crystal & system & functional & ¹³C hyperfine tensor eigenvalue with the smallest absolute value [MHz] & principal ¹³C hyperfine coupling constant of intermediate magnitude [MHz] & ¹³C hyperfine tensor eigenvalue with the largest absolute value [MHz] & core-polarization correction to the ¹³C Fermi-contact hyperfine coupling [MHz] \\
\hline
β-SiC & Mg$_\text{Si}$, 3C polytype, charge 0, spin 1, about C3v symmetry, nucleus: C with 4 Si at 1.88 to 1.89 Å, 2.92 Å from the atom with the most spin, mean of 3 alike & hybrid DFT (HSE06) & 1.59 & 1.68 & 7.83 & -2.17 \\